Calculated properties

Q: What does AM05 give for Ir$_4$P$_3$N$_5$ (P1, No. 1) (remark: doubtful: it includes the strain energy of another functional's geometry)?
A: The IrN$_2$–IrP$_2$ mixing energy (P21/c endmembers as reference) is 85.32 meV per atom.